Calculated properties

We ran LDA on r2SCAN+rVV10 geometries on a slab model of the monoclinic HfO2 (110) surface (P21/c, free-standing, 8 cation layers) (3 HCl adsorbed on each surface per 38 Å² cell) (remark: not checked against measurements; sensitive to the arrangement of H) and found that its magnitude of the difference between its faces' vacuum levels is 0.01 eV.

When free-standing rs-ZnO(110) (bulk space group Fm-3m, thickness of 10 cation layers) (2 by 2 cell, each surface having taken up 5 H2O for every 51 Å²) is calculated with r2SCAN on r2SCAN+rVV10 geometries (remark: not checked against measurements; some molecules are loosely bound and turn easily; sensitive to the arrangement of H), the magnitude of the difference between its faces' vacuum levels is 0.01 eV.

We ran LDA on r2SCAN+rVV10 geometries on an unsupported (111) thin film of brookite-phase TiO2 with 4 cation layers (Miller indices referred to a 9.2 × 5.4 × 5.1 Å cell, 4 HF adsorbed per 74 Å² surface cell on each side) (remark: not checked against measurements; sensitive to the arrangement of H) and found that its magnitude of the difference between its faces' vacuum levels is 0.01 eV.

We ran r2SCAN+rVV10 on a free-standing (101) film of 5 cation layers cut from tetragonal (P42/nmc) Hf0.5Zr0.5O2 (indexed on a 3.6 × 3.6 × 5.2 Å cell, Hf and Zr in alternate planes, with 4 × (O replaced by NH) on each face per 45 Å² cell) (remark: not checked against measurements; sensitive to the arrangement of H) and found that its magnitude of the difference between its faces' vacuum levels is 0.03 eV.